{"compound": "a-HfO2 (6.7 OH/nm²)", "system": "reaction C2F3O2* + H2O → CF3COOH + OH* at a full inhibitor layer of CF3COOH (bound by CF3COOH + OH* → C2O2F3* + H2O; 4.2 per nm²), 1.19 nm² supercell, gas pressure 10 Pa", "method": "transition-state theory on HSE06-D3(BJ)//r2SCAN+rVV10", "remark": "r2SCAN+rVV10 missed its lab check on layers' densities and losses; a higher saddle may lie on the way; an upper limit; one patch of a glass that a learned potential made; the loss may only thin the layer", "log10 of the net rate per site in s⁻¹, ignoring competing reactions (150 °C)": -7.0, "log10 of the net rate per site in s⁻¹, ignoring competing reactions (250 °C)": -5.1, "log10 of the net rate per site in s⁻¹, ignoring competing reactions (350 °C)": -4.2, "log10 of the net rate per site in s⁻¹, ignoring competing reactions (450 °C)": -3.5}
{"compound": "a-SiO2 (4.1 OH/nm²)", "system": "reaction O-H* + Ta(NtBu)(NMe2)3 → O-Ta(NHtBu)(NMe2)3* (Ta(NtBu)(NMe2)3 = (tert-butylimido)tris(dimethylamido)tantalum) at a full inhibitor layer of (dimethylamino)trimethylsilane (bound by SiMe3(NMe2) + H* → SiC3H9* + C2H7N; 2.8 per nm²), less one molecule per cell,, 1.45 nm² supercell, gas pressure 10 Pa", "method": "transition-state theory on r2SCAN+rVV10", "remark": "not checked against measurements; one patch of a glass that a learned potential made; the slab has a lower form; with estimated vibrations", "log10 of the prefactor of the reaction from the adsorbed state in s⁻¹ (250 °C)": 12.2}
{"compound": "clean (111) surface of copper", "system": "RuO4 adsorbed on a full inhibitor layer of isopropanol (bound by iPrOH → C3H7O* + ½ H2; 3.4 per nm²), 1.48 nm² supercell, gas pressure 10 Pa", "method": "transition-state theory on r2SCAN+rVV10", "remark": "not checked against measurements; the inhibitors move aside, over an unknown barrier; with estimated vibrations", "log10 of the equilibrium fractional coverage by the intact molecule, ignoring reactions (250 °C)": 0.0}
{"compound": "clean (110) surface of tungsten", "system": "reaction Hf(NMe2)4 → Hf(NMe2)3* + NMe2* (Hf(NMe2)4 = tetrakis(dimethylamido)hafnium) at a full inhibitor layer of octylphosphonic acid (bound by OctPO3H2 → PC8H18O3* + ½ H2; 5.4 per nm²), less one molecule per cell,, 1.48 nm² supercell, gas pressure 10 Pa", "method": "transition-state theory on rev-vdW-DF2//r2SCAN+rVV10", "remark": "not checked against measurements; a surface atom is drawn up, over an unknown barrier; from a constrained structure, not a true saddle; the inhibitors move aside, over an unknown barrier; the reference layer relaxed to a lower form; with estimated vibrations", "log10 of the rate constant of the reaction from the adsorbed state in s⁻¹ (250 °C)": -91.1}